Calculated properties

formula & symmetry & system & theory & result \\
\hline
SrCr2(P2O7)2 & P-1 & (-112) surface, ending in O over half a plane of O and O & r2SCAN+U & Δz of surface O (positive away from the slab center) 0.45 Å \\
YCrO$_4$F & C2/m, No. 12 & (100)-oriented surface, O-terminated, with F and Cr beneath & r²SCAN & Δz of surface O (positive away from the slab center) 0.04 Å \\
2H-copper indium oxide & P6$_3$/mmc, No. 194 & (10-12)-oriented surface, O-terminated, with CuO beneath & r²SCAN & Δz of surface O (positive away from the slab center) -0.44 Å \\
ZrGe & Pnma & (001) surface, ending in Zr over Ge & r²SCAN & Δz of surface Zr (positive away from the slab center) -0.19 Å \\
Bi2CuSnS5 & Cmc21 & (010) surface, ending in SnS2 over Bi & r²SCAN & Δz of surface Sn (positive away from the slab center) -0.06 Å \\
Ca$_2$P$_2$Se$_6$ & P2$_1$/c, No. 14 & (100)-oriented surface, Se-terminated, with Se and Ca beneath & r²SCAN & Δz of surface Se (positive away from the slab center) -0.13 Å \\
BaFe$_2$(P$_2$O$_7$)$_2$ & P-1, No. 2 & (001)-oriented surface, terminated by a half layer of Ba, with O beneath & r2SCAN+U & Δz of surface Ba (positive away from the slab center) -0.68 Å \\
NiTi$_3$S$_6$ & R-3, No. 148 & (10-10)-oriented surface, NiTi$_3$S$_6$-terminated, with NiTi$_3$S$_6$ beneath & r²SCAN & Δz of surface Ni (positive away from the slab center) -0.50 Å; Δz of surface Ti (positive away from the slab center) -0.39 Å \\